Computed values

tetragonal molybdenum disilicide [I4/mmm], sulfur trapped by the molybdenum vacancy, S next to 5 Si / r²SCAN / vibrational energy ħω of S in the fixed host (lowest of three modes) 21 meV / vibrational energy ħω of S in the fixed host (middle of three modes) 21 meV / vibrational energy ħω of S in the fixed host (highest of three modes) 54 meV
cubic tantalum carbide [Fm-3m], sulfur trapped by the carbon vacancy, S next to 6 Ta and 12 C / r²SCAN / vibrational energy ħω of S in the fixed host (lowest of three modes) 48 meV / vibrational energy ħω of S in the fixed host (middle of three modes) 48 meV / vibrational energy ħω of S in the fixed host (highest of three modes) 48 meV